DFT results

1. HoCuGe (holmium copper germanide) in No. 186: DFT (r2SCAN) mean Bader basin volume (Ho) 16.0 Å³, mean Bader basin volume (Cu) 16.3 Å³, mean Bader basin volume (Ge) 23.0 Å³
2. ScZrTi2As2 (scandium zirconium titanium arsenide) in No. 107: DFT (r2SCAN) mean Bader basin volume (Sc) 11.7 Å³, mean Bader basin volume (Zr) 17.0 Å³, mean Bader basin volume (Ti) 13.3 Å³, mean Bader basin volume (As) 25.7 Å³
3. intermetallic V4MoCr3 in No. 47: DFT (r2SCAN) mean Bader basin volume (V) 11.3 Å³, mean Bader basin volume (Mo) 18.1 Å³, mean Bader basin volume (Cr) 13.9 Å³
4. UW4C4 (uranium tungsten carbide) in No. 83: DFT (r2SCAN) mean Bader basin volume (U) 16.2 Å³, mean Bader basin volume (W) 13.5 Å³, mean Bader basin volume (C) 10.1 Å³
5. Ni2Si (nickel silicide) in No. 63: DFT (r2SCAN) mean Bader basin volume (Ni) 10.5 Å³, mean Bader basin volume (Si) 10.8 Å³
6. intermetallic HfPd8Al2 in No. 71: DFT (r2SCAN) mean Bader basin volume (Hf) 12.2 Å³, mean Bader basin volume (Pd) 18.1 Å³, mean Bader basin volume (Al) 6.3 Å³
7. intermetallic Ni2GaAl2 in No. 164: DFT (r2SCAN) mean Bader basin volume (Ni) 19.4 Å³, mean Bader basin volume (Ga) 13.8 Å³, mean Bader basin volume (Al) 7.6 Å³
8. intermetallic Y5Co2Au in No. 140: DFT (r2SCAN) mean Bader basin volume (Y) 18.9 Å³, mean Bader basin volume (Co) 26.9 Å³, mean Bader basin volume (Au) 42.3 Å³
9. Nb2MoFe in P4/mmm: DFT (r2SCAN) mean Bader basin volume (Nb) 15.1 Å³, mean Bader basin volume (Mo) 17.8 Å³, mean Bader basin volume (Fe) 15.2 Å³
10. intermetallic Mg2CoGa3 in No. 63: DFT (r2SCAN) mean Bader basin volume (Mg) 6.2 Å³, mean Bader basin volume (Co) 17.8 Å³, mean Bader basin volume (Ga) 21.2 Å³
11. Ca8CuN2 (calcium copper nitride) in No. 12: DFT (r2SCAN) mean Bader basin volume (Ca) 20.4 Å³, mean Bader basin volume (Cu) 47.0 Å³, mean Bader basin volume (N) 23.1 Å³
12. intermetallic Sr2Au3Ga4Al in No. 115: DFT (r2SCAN) mean Bader basin volume (Sr) 18.8 Å³, mean Bader basin volume (Au) 27.7 Å³, mean Bader basin volume (Ga) 19.1 Å³, mean Bader basin volume (Al) 14.3 Å³
13. Ag2Te2Se5 in No. 46: r²SCAN+rVV10 mean Bader basin volume (Ag) 23.2 Å³, mean Bader basin volume (Te) 26.7 Å³, mean Bader basin volume (Se) 29.9 Å³
14. CaMn2(P2O7)2 in P1: r²SCAN+U mean Bader basin volume (Ca) 13.0 Å³, mean Bader basin volume (Mn) 8.1 Å³, mean Bader basin volume (P) 2.8 Å³, mean Bader basin volume (O) 16.0 Å³
15. Y2GaSbO7 in No. 74: DFT (r2SCAN) mean Bader basin volume (Y) 12.3 Å³, mean Bader basin volume (Ga) 7.3 Å³, mean Bader basin volume (Sb) 8.9 Å³, mean Bader basin volume (O) 13.1 Å³
16. La3Cu4P4 in Immm: DFT (r2SCAN) mean Bader basin volume (La) 21.2 Å³, mean Bader basin volume (Cu) 14.0 Å³, mean Bader basin volume (P) 20.3 Å³